Hf2TiTe6 (C2/m, no. 12), ultrathin sheet, 1 layer; DFT (LDA) (remark: doubtful: it includes the strain energy of another functional's geometry); formation energy from the elements -0.67 eV/atom
Ag14InSn (P4/mmm), neutral O interstitial, 32-atom cell, from the pure elements; DFT (LDA) (remark: doubtful: it includes the strain energy of another functional's geometry); formation energy E_f -0.71 eV
ScGaAl2O6 (P-3m1, no. 164), (10-10) slab, 10.9 Å film; r2SCAN+rVV10; CBM depth below vacuum 3.30 eV
Au2Cu2Sn3Bi (P3m1, no. 156), (11-20) slab, 8.6 Å film; DFT (LDA); calculated band gap Eg 0.00 eV
C14 TiCr2, (10-10) slab, 8.4 Å film; hybrid DFT (HSE06); calculated band gap Eg 0.00 eV
BaPdAg2Ga4 (R-3m, no. 166), Ni substituting for Pd, 1 in 4; optB88-vdW; average DOS within approximately ±0.4 eV of the Fermi level 0.410 states/eV per atom
V8Sn (I4/mmm, no. 139), (101) slab, 8.6 Å film; r2SCAN+SOC; average DOS within approximately ±0.2 eV of the Fermi level 1.058 states/eV per atom
Zr4CoGa (P4/mcc, no. 124), neutral Ga on the Co site, 24-atom cell, from the pure elements; DFT (LDA) (remark: doubtful: it includes the strain energy of another functional's geometry); formation energy E_f -0.75 eV
Y2FeC2 (C2/m, no. 12), (001) slab, 11.3 Å film; hybrid DFT (HSE06) (remark: doubtful); E_vac − EF 2.21 eV
InGa3P4 (Amm2, no. 38), N substituting for P (next to 4 Ga), 1 in 16; DFT (r2SCAN); substitutional energy 1.80 eV
Ca2SnO4 (Pbam, no. 55), Mn substituting for Sn, 1 in 8; r2SCAN+rVV10; total spin moment per cell 3 Bohr magnetons; largest local magnetic moment (spin contribution) 2.724 Bohr magnetons
BaMg2FeH8 (P-3m1, no. 164), (10-10) slab, 11.7 Å film; hybrid DFT (HSE06); calculated minimum direct energy gap 3.677 eV